Calculated properties

monoclinic FeU2Se5 (space group C2/c)
functional: r2SCAN
field gradient Vzz (Fe): -11.2 ×10²¹ V/m²
field gradient's asymmetry (Fe): 0.28

rhombohedral Pd3Ag2 (space group R-3m)
functional: r2SCAN
shear modulus: 48.6 GPa
Young's modulus: 131 GPa
Poisson ratio: 0.35
density: 11.3 g/cm³
hydrostatic bulk modulus: 148 GPa
universal anisotropy index: 1.3

cubic Ta6NiRh (space group Pm-3)
functional: r2SCAN
colour CIELAB (L*): 84
colour CIELAB (a*): 1
colour CIELAB (b*): -2
colour CIELAB (C*): 2

Sc3IrZn8 (space group R3m)
functional: r2SCAN
interband ε2 (3 eV): 15
interband ε2 (5 eV): 11

Tl3Sr2NpS6 (space group C2/m)
functional: r2SCAN+rVV10
magnetic moment: 0.00 μB per atom

tetragonal MgGa2Al (space group P4/mmm)
functional: r2SCAN
absorption of a small sphere in water (400 to 700 nm): 4.0 μm²/μm³
absorption of a small sphere in water (700 to 1350 nm): 1.3 μm²/μm³

tetragonal Mg3Pd2Cu (space group P4/mmm)
functional: r2SCAN
quadrupole coupling size (Cu): 0.378 MHz
highest NQR line (Cu): 0.189 MHz

hexagonal Sc6GaSn2 (space group P-62m)
functional: r2SCAN
states at Fermi level with spin-orbit coupling: 0.46 per eV per atom

trigonal AgNiAuF6 (space group P-31c)
functional: r2SCAN+U
mean Bader charge (Ag): 0.96 e
mean Bader charge (Ni): 1.49 e
mean Bader charge (Au): 1.50 e
mean Bader charge (F): -0.66 e

cubic PuNi4Cd (space group F-43m)
functional: r2SCAN
nearest neighbours (Ni–Ni): 2.45 Å
nearest neighbours (Ni–Cd): 2.90 Å
nearest neighbours (Pu–Ni): 2.91 Å

tetragonal Cu2ZnInS4 (space group I-42m)
functional: r2SCAN
field gradient Vzz (Cu): 0.79 ×10²¹ V/m²
field gradient's asymmetry (Cu): 0.00
quadrupole coupling size (Cu): 4.18 MHz
highest NQR line (Cu): 2.09 MHz
field gradient Vzz (Zn): -0.88 ×10²¹ V/m²
field gradient's asymmetry (Zn): 0.00

orthorhombic Li3FeSiO5 (space group Pna2_1)
functional: r2SCAN+U
largest spin moment within a sphere: 3.73 μB
best other order less best altermagnet: -1.5 meV per magnetic atom

orthorhombic CaRuB4 (space group Cmmm)
functional: r2SCAN
mean Bader charge (Ca): 1.38 e
mean Bader charge (Ru): 0.16 e
mean Bader charge (B): -0.39 e

triclinic C10H13NaO9 (space group P-1)
functional: r2SCAN+rVV10
hole mass (at 18° from [1−10]): 3.6 m_e
hole mass (at 17° from [110]): 32 m_e

monoclinic KAgMgBr4 (space group P2_1/m)
functional: r2SCAN+rVV10
nearest neighbours (Mg–Br): 2.48 Å
nearest neighbours (Ag–Br): 2.66 Å
nearest neighbours (K–Br): 3.23 Å

orthorhombic SrP6N12H4 (space group Fmm2)
functional: r2SCAN
volume: 10.7 Å³ per atom

tetragonal CmOAt (space group P4/nmm)
functional: HSE06
theoretical band gap: 3.49 eV

monoclinic BaAu2Ga3 (space group C2/m)
functional: r2SCAN
interband ε2 (0.5 eV): 86
interband ε2 (0.75 eV): 55
interband ε2 (1 eV): 45
interband ε2 (1.25 eV): 32
interband ε2 (1.5 eV): 25
interband ε2 (2 eV): 16

orthorhombic Li2Ga (space group Cmcm)
functional: r2SCAN
reflectance (450 nm): 43 %
reflectance (550 nm): 42 %
reflectance (633 nm): 42 %
reflectance (650 nm): 41 %

rhombohedral SrCaRhGa (space group R3m)
functional: r2SCAN+rVV10
states at the Fermi level: 0.68 per eV per atom

BaCeS3 (space group Pnma)
functional: r2SCAN+rVV10 shifted to the HSE06 gap
refractive index at 589 nm (along a): 3.12
refractive index at 589 nm (along b): 3.11
refractive index at 589 nm (along c): 3.07

Ni3Ga2S2 (space group R-3m)
functional: r2SCAN
magnetisation: 0.049 T
spin polarisation at Fermi level: -25 %

hexagonal Hf2Mo3Si (space group P6_3/mmc)
functional: r2SCAN
permittivity at 633 nm (ε1): 0.94
permittivity at 633 nm (ε2): 29

rhombohedral MgTi2VO6 (space group R3)
functional: r2SCAN+U shifted to the HSE06 gap
theoretical onset above band gap: 0.13 eV
onset of direct absorption at 10 per μm: 1.72 eV
direct absorption at 589 nm: 31 per μm
efficiency of an ideal solar cell 0.5 μm thick by direct absorption: 25.4 %